First-principles data

Formula; Space group; Case; Functional; Remark; Result; measured
Zn2SSe; P-4m2; -1% biaxial strain in the (001) plane; GGA-PBE; -; lattice strain perpendicular to the (001) planes 1.155 %; -
β-trisilicon tetranitride; -; +1% isotropic strain within the (10-10) plane; PW91; -; computed E_g 3.92 eV; unstrained Si3N4 (amorphous): band gap 5.0 eV (stoichiometric)
WZrTe8; P422, No. 89; -; PET-MAD-S 1.6 (machine-learned potential); -; C44 8.36 GPa; -
Ru3NiSi8; Pm-3m, No. 221; -; PET-OMat-S (machine-learned potential); -; bulk modulus 160 GPa; -
GaAlAs2; P-4m2, No. 115; in the AlGaP2 lattice; HSE06@PBE; -; computed minimum direct band gap 1.976 eV; -
CuMnSb; I-4m2; +2% biaxial strain in the (100) plane, other dimensions held; rev-vdW-DF2; -; net magnetization 0.00 Bohr magnetons per atom; -
PbScPBr2; P-6m2, No. 187; at p = 3 GPa; DFT-LDA; -; lowest ω_opt(Γ) (< 0 if imaginary) -153.5 cm-1; -
RuMo; P4/mmm, No. 123; -; GGA-PBE; -; volume 15.0 Å³/atom; -
InBAsSb; Pmm2, No. 25; +0.5% isotropic strain within the (001) plane; GGA-PBEsol; -; "maximum distance from B to its first-shell neighbors 2.072 angstrom; lattice strain perpendicular to the (001) planes -0.605 %"; -
WMo3S6Se2; Pmm2; -; PET-MAD-S 1.6+D3(BJ) (machine-learned potential); without LO-TO splitting; highest-frequency Γ mode without LO–TO splitting 431 cm-1; -
Pb6S5Se; P-6m2; -; GGA-PBEsol; -; harmonic mean of the directional hole effective masses 0.262 m_0; -
W5Mo2; I4/mmm; +1.2% biaxial strain in the (001) plane; PET-MAD-S 1.6 (machine-learned potential); -; "E_strained − E_unstrained 5.586 meV per atom; half-trace of the in-plane stress tensor (compression negative) 4.662 GPa"; -